First-principles data

Crystal; Case; Method; Remark; Result
Mo (110), bare; "HfCl4 adsorbed on a full inhibitor layer of (dimethylamino)trimethylsilane (bound by SiMe3(NMe2) → SiC5H14N* + ½ H2; 2.0 per nm²), slab cell with a surface area of 1.54 nm²"; r2SCAN+rVV10; it binds more strongly between the inhibitors; "shortest distance from the molecule's Hf to an inhibitor's H 3.00 Å; height of the precursor's Hf above the undisturbed layer's top heavy atom 1.6 Å; net Bader charge of the adsorbed molecule -0.05 e"
Ru (0001), bare; "HfCl4 adsorbed on a full inhibitor layer of pivalic acid (bound by tBuCOOH → C5H9O2* + ½ H2; 3.8 per nm²), slab cell with a surface area of 1.57 nm²"; r2SCAN+rVV10; -; "shortest distance from the molecule's Hf to an inhibitor's H 3.05 Å; height of the precursor's Hf above the undisturbed layer's top heavy atom 1.7 Å; net Bader charge of the adsorbed molecule 0.01 e"
wurtzite CoO(0001) with 5.7 bridging OH per nm² (a model of native cobalt oxide); "tetrakis(dimethylamido)hafnium adsorbed on a full inhibitor layer of aniline (bound by aniline + OH* → C6H6N* + H2O; 3.6 per nm²), less one molecule per cell,, slab cell with a surface area of 1.40 nm²"; r2SCAN+rVV10; -; "shortest distance from the molecule's Hf to an inhibitor's H 3.18 Å; height of the precursor's Hf above the undisturbed layer's top heavy atom 1.4 Å; net Bader charge of the adsorbed molecule -0.01 e"
amorphous Si3N4 with surface densities of 4.3 NH2 and 4.3 NH per nm²; "HfCl4 adsorbed on a full inhibitor layer of 2,2,6,6-tetramethyl-3,5-heptanedione (enol) (bound by Hthd + NH2* → C11H19O2* + NH3; 1.7 per nm²), slab cell with a surface area of 1.16 nm²"; r2SCAN+rVV10; "one patch of a glass that a learned potential made; the slab has a lower form"; "shortest distance from the molecule's Hf to an inhibitor's H 3.31 Å; height of the precursor's Hf above the undisturbed layer's top heavy atom 1.8 Å; net Bader charge of the adsorbed molecule 0.00 e"
Cu (111), bare; "tetrakis(tert-butoxo)hafnium adsorbed on a full inhibitor layer of pyridine (bound by pyridine → C5H4N* + ½ H2; 4.7 per nm²), slab cell with a surface area of 1.48 nm²"; r2SCAN+rVV10; -; "shortest distance from the molecule's Hf to an inhibitor's H 3.25 Å; height of the precursor's Hf above the undisturbed layer's top heavy atom 4.0 Å; net Bader charge of the adsorbed molecule 0.01 e"
Cu2O(100) slab with 5.6 bridge-bonded OH per nm² (native Cu oxide model); "HfCl4 adsorbed on a full inhibitor layer of ethanol (bound by EtOH + OH* → C2H5O* + H2O; 5.6 per nm²), slab cell with a surface area of 1.43 nm²"; r2SCAN+rVV10; -; "shortest distance from the molecule's Hf to an inhibitor's H 2.79 Å; height of the precursor's Hf above the undisturbed layer's top heavy atom 3.4 Å; net Bader charge of the adsorbed molecule 0.00 e"
hydroxylated m-ZrO2(-111) slab carrying 4.5 bridging OH per nm²; "tetrakis(dimethylamido)hafnium adsorbed on a full inhibitor layer of acetylacetone (enol) (bound by Hacac + OH* → C5H7O2* + H2O; 3.0 per nm²), slab cell with a surface area of 1.33 nm²"; r2SCAN+rVV10; -; "shortest distance from the molecule's Hf to an inhibitor's H 2.98 Å; height of the precursor's Hf above the undisturbed layer's top heavy atom 3.2 Å; net Bader charge of the adsorbed molecule 0.01 e"
W (110), bare; "tetrakis(dimethylamido)hafnium adsorbed on a full inhibitor layer of trimethylamine (bound by NMe3 → C3H8N* + ½ H2; 3.4 per nm²), slab cell with a surface area of 1.48 nm²"; r2SCAN+rVV10; -; "shortest distance from the molecule's Hf to an inhibitor's H 3.16 Å; height of the precursor's Hf above the undisturbed layer's top heavy atom 3.6 Å; net Bader charge of the adsorbed molecule -0.01 e"
a-SiO2 (4.1 OH/nm²); "tetrakis(dimethylamido)hafnium adsorbed on a full inhibitor layer of (3-aminopropyl)triethoxysilane (bound by APTES + H* → SiC7H18NO2* + C2H6O; 1.4 per nm²), slab cell with a surface area of 1.45 nm²"; r2SCAN+rVV10; "one patch of a glass that a learned potential made; the slab has a lower form"; "shortest distance from the molecule's Hf to an inhibitor's H 3.36 Å; height of the precursor's Hf above the undisturbed layer's top heavy atom 1.5 Å; net Bader charge of the adsorbed molecule 0.03 e"
a-HfO2 (6.7 OH/nm²); "tetrakis(dimethylamido)hafnium adsorbed on a full inhibitor layer of 3-hexyne (bound by hexyne + H* → C6H11*; 2.5 per nm²), less one molecule per cell,, slab cell with a surface area of 1.19 nm²"; r2SCAN+rVV10; one patch of a glass that a learned potential made; "shortest distance from the molecule's Hf to an inhibitor's H 3.10 Å; height of the precursor's Hf above the undisturbed layer's top heavy atom -0.2 Å; net Bader charge of the adsorbed molecule 0.02 e"
bare C54-phase TiSi2(001); "tetrakis(dimethylamido)hafnium adsorbed on a full inhibitor layer of bis(dimethylamino)dimethylsilane (bound by SiMe2(NMe2)2 → SiC4H12N* + C2H6N*; 1.3 per nm²), slab cell with a surface area of 1.57 nm²"; r2SCAN+rVV10; the slab has a lower form; "shortest distance from the molecule's Hf to an inhibitor's H 3.13 Å; height of the precursor's Hf above the undisturbed layer's top heavy atom 3.5 Å"
clean TiN (100) facet; "HfCl4 adsorbed on a full inhibitor layer of butylphosphonic acid (bound by BuPO3H2 → PC4H10O3* + ½ H2; 5.6 per nm²), slab cell with a surface area of 1.78 nm²"; r2SCAN+rVV10; its electronic state is in doubt; "shortest distance from the molecule's Hf to an inhibitor's H 3.08 Å; height of the precursor's Hf above the undisturbed layer's top heavy atom 3.4 Å; net Bader charge of the adsorbed molecule 0.00 e"